{"formula": "Mn2C", "sg": "I41/amd", "xc": "r²SCAN", "magnetization M [μ_B/atom]": 0.00}
{"formula": "Mg2CaSrSi2", "sg": "P4mm", "xc": "r²SCAN", "magnetization M [μ_B/atom]": 0.00}
{"formula": "LuB3O6", "sg": "Ibam", "xc": "r²SCAN", "magnetization M [μ_B/atom]": 0.00}
{"formula": "Al4Cu3Ir", "sg": "P4/mmm", "xc": "r²SCAN", "magnetization M [μ_B/atom]": 0.00}
{"formula": "AuFe2KTe4", "sg": "P2", "xc": "r2SCAN+rVV10", "magnetization M [μ_B/atom]": 0.00}
{"formula": "SnCs2P2", "sg": "Ibam", "xc": "GGA-PBE", "magnetization M [μ_B/atom]": 0.00}
{"formula": "Cr2KO4", "sg": "P21/m", "xc": "r²SCAN", "magnetization M [μ_B/atom]": 0.71}
{"formula": "Ac2O2Se", "sg": "I4/mmm", "xc": "GGA-PBE", "magnetization M [μ_B/atom]": 0.00}
{"formula": "InPd2La", "sg": "P63/mmc", "xc": "GGA-PBE", "magnetization M [μ_B/atom]": 0.00}
{"formula": "RbCa2BrCl4", "sg": "I4/mcm", "xc": "r2SCAN+rVV10", "magnetization M [μ_B/atom]": 0.00}
{"formula": "ZrBaTeSe2", "sg": "Pnma", "xc": "r2SCAN+D3", "magnetization M [μ_B/atom]": 0.00}
{"formula": "Zn2RaP2", "sg": "Pnma", "xc": "r²SCAN", "magnetization M [μ_B/atom]": 0.00}
{"formula": "TlPd2Sr", "sg": "P63/mmc", "xc": "GGA-PBE", "magnetization M [μ_B/atom]": 0.00}
{"formula": "RhCuCs3O5", "sg": "C2/m", "xc": "GGA-PBEsol", "magnetization M [μ_B/atom]": 0.00}
{"formula": "CrFeF6", "sg": "Imma", "xc": "r2SCAN+U", "magnetization M [μ_B/atom]": 0.00}
{"formula": "CdPdF4", "sg": "I4/mcm", "xc": "r²SCAN", "magnetization M [μ_B/atom]": 0.00}
{"formula": "Pd2UGe2", "sg": "I4/mmm", "xc": "r²SCAN", "magnetization M [μ_B/atom]": 0.00}
{"formula": "SnCo3Y2", "sg": "P63/mmc", "xc": "GGA-PBEsol", "magnetization M [μ_B/atom]": 0.00}
{"formula": "Na4O6", "sg": "I-4m2", "xc": "r²SCAN", "magnetization M [μ_B/atom]": 0.10}
{"formula": "SnIr2LaSi", "sg": "P4/nmm", "xc": "r²SCAN", "magnetization M [μ_B/atom]": 0.00}
{"formula": "K2ZrO3", "sg": "C2/m", "xc": "r2SCAN+rVV10", "magnetization M [μ_B/atom]": 0.00}
{"formula": "Si2H6Te", "sg": "Pnn2", "xc": "r2SCAN+rVV10", "magnetization M [μ_B/atom]": 0.00}
{"formula": "Ba2MnF6", "sg": "I4/mmm", "xc": "HSE", "magnetization M [μ_B/atom]": 0.00}
{"formula": "TiZnBi2O6", "sg": "P4mm", "xc": "HSE", "magnetization M [μ_B/atom]": 0.00}
{"formula": "AlFePd2", "sg": "I4/mmm", "xc": "r²SCAN", "magnetization M [μ_B/atom]": 0.00}
{"formula": "HCl2O2Br", "sg": "P21", "xc": "r2SCAN+D4", "magnetization M [μ_B/atom]": 0.00}
{"formula": "ZnMgTe2", "sg": "R3m", "xc": "HSEsol", "magnetization M [μ_B/atom]": 0.00}
{"formula": "Be2Os2RuV3", "sg": "C2", "xc": "r²SCAN", "magnetization M [μ_B/atom]": 0.00}
{"formula": "Be3NiMnNb", "sg": "R3m", "xc": "r²SCAN", "magnetization M [μ_B/atom]": 0.33}
{"formula": "Be2RuFe6", "sg": "R-3", "xc": "r²SCAN", "magnetization M [μ_B/atom]": 1.68}
{"formula": "CuMnH2F6", "sg": "P21/c", "xc": "r2SCAN+U", "magnetization M [μ_B/atom]": 0.40}
{"formula": "Mn3Ba2As4", "sg": "Cmmm", "xc": "r²SCAN", "magnetization M [μ_B/atom]": 0.00}